Calculated properties

| Crystal | Space group | Functional | Bulk modulus B [GPa] | experiment |
|---|---|---|---|---|
| CoRh2Al3 | P-3m1 | PBE | 190 | - |
| Zn3CdO4 | Pm-3m | MACE-MPA-0 (machine-learned potential) | 155 | - |
| Sn3Si5Ge4 | P31m | PET-OMat-S (machine-learned potential) | 58 | - |
| In3AlSr2S8 | Pm | PET-OMat-S+D3(BJ) (machine-learned potential) | 38 | - |
| rock-salt SnAs | Fm-3m | PBE+D3(BJ) | 70 | - |
| PtCo4Ru2Ge2Si2 | P3m1 | MACE-MPA-0 (machine-learned potential) | 192 | - |
| TiHfCd2O6 | R3 | PBEsol | 179 | - |
| ordered Al0.5Ga0.5As | P4/mmm | PBEsol | 87 | - |
| Zn5MgO6 | Cm | PBE | 126 | - |
| AlGaIn3As5 | R3m | PBEsol | 60 | - |
| Pt2SSeTe2 | P3m1 | PET-OMat-S (machine-learned potential) | 49 | - |
| HgCd2STe2 | Imm2 | PET-OMat-S+D3(BJ) (machine-learned potential) | 44 | - |
| bcc Sr | - | PET-OMAD-S (machine-learned potential) | 12 | Sr (Fm-3m): bulk modulus = 11.61 GPa |
| In2HfSiO7 | Cm | SevenNet-l3i5+D3(BJ) (machine-learned potential) | 110 | - |
| B4SbAs3 | P-43m | LDA | 132 | - |
| Al4Li3NaO8 | C2 | PBEsol | 91 | - |
| AlGa3In2AsP5 | P1 | PET-MAD-S 1.6+D3(BJ) (machine-learned potential) | 74 | - |
| NaRbS3 | Cmc21 | PBEsol | 18 | - |
| ordered AlP0.5As0.5 | R3m | PBE | 75 | - |
| YLa3Ge2I4 | Pm | PBE+D3(BJ) | 25 | - |
| K2MgZnF6 | Fm-3m | PBEsol | 76 | - |
| Zn3Ag5 | Amm2 | PET-OMAD-S (machine-learned potential) | 110 | - |
| Si5CGe4 | R3m | MACE-MPA-0 (machine-learned potential) | 79 | - |
| GaAuTe2 | P3m1 | PBE | 41 | - |
| TeSe3 | Im-3m | PBEsol | 75 | - |
| ZnSnMg6O8 | C2/m | PBE | 138 | - |
| InCuSe2 | P3m1 | PBEsol | 61 | InCuSe2 (chalcopyrite, I-42d): bulk modulus = 62 GPa |
| GaAlIn8As10 | Pm | PET-MAD-S 1.6 (machine-learned potential) | 57 | - |
| Ag8OF3 | P-3m1 | SevenNet-l3i5 (machine-learned potential) | 84 | - |
| Cu2GaBi | P-6m2 | SevenNet-l3i5 (machine-learned potential) | 77 | - |
| Zr2CN | P4/mmm | PBEsol | 254 | - |
| YScTa2O8 | P1 | PBEsol | 129 | - |